First-principles data

Formula	System	Functional	Remark	0 K thermochemical threshold energy [eV]
the gas-phase dissociative ionization e⁻ + MoO2(OH) → MoO(OH) + O⁺ + 2 e⁻	-	r2SCAN-D4//ωB97X-D3(BJ)	not checked against measurements	20.22
gas-phase dissociative ionization e⁻ + Hf(EtCp)(NMe2)3 → Hf(EtCp)(NMe2)2 + NMe2⁺ + 2 e⁻	-	B2GP-PLYP-D3(BJ)//ωB97X-D3(BJ)	not checked against measurements; a ground state's spin is unsure; the ion is taken intact, though it has a lower isomer	12.78
gas-phase dissociative ionization e⁻ + CoCp(C2H4)2 → Co(C2H4)2⁺ + Cp + 2 e⁻	-	PBE0-D3(BJ)//ωB97X-D3(BJ)	not checked against measurements	8.58
gas-phase dissociative ionization e⁻ + AlMe(SH) → AlMe + SH⁺ + 2 e⁻	-	B2GP-PLYP-D3(BJ)//ωB97X-D3(BJ)	not checked against measurements	12.87
gas-phase dissociative ionization e⁻ + ZrMeCl3 → ZrCl3 + CH3⁺ + 2 e⁻	-	ωB97M-V//ωB97X-D3(BJ)	not checked against measurements	12.73
the gas-phase dissociative ionization e⁻ + GaF(OH)2 → GaF(OH)⁺ + OH + 2 e⁻	-	CCSD(T)//ωB97X-D3(BJ)	not checked against measurements	12.87
gas-phase DEA reaction PdO(OH) + e⁻ → Pd(OH) + O⁻	-	ωB97M-V//ωB97X-D3(BJ)	not checked against measurements; unsure, as CCSD(T) disagrees	1.03
gas-phase ion-pair formation e⁻ + SiEt3 → SiEt2⁻ + C2H5⁺ + e⁻	-	PBE0-D3(BJ)//ωB97X-D3(BJ)	not checked against measurements	10.13
gas-phase dissociative ionization e⁻ + InCl2(NHtBu) → InCl2 + NHtBu⁺ (rearranged) + 2 e⁻	-	r2SCAN-D4//ωB97X-D3(BJ)	not checked against measurements	7.51
the gas-phase dissociative electron attachment e⁻ + SiCl3 → SiCl2 + Cl⁻	-	PBE0-D3(BJ)//ωB97X-D3(BJ)	not checked against measurements	-0.53
electron-induced heterolytic cleavage of gas-phase HfI into the Hf cation and the I anion	-	CCSD(T)//ωB97X-D3(BJ)	not checked against measurements; an atom's spin-orbit lowering may be too small	6.95
gas-phase ion-pair formation e⁻ + 2-C5F8 → CF3CCCF2⁻ + CF3⁺ + e⁻	parent molecule: octafluoro-2-pentyne	r2SCAN-D4//ωB97X-D3(BJ)	not checked against measurements	10.18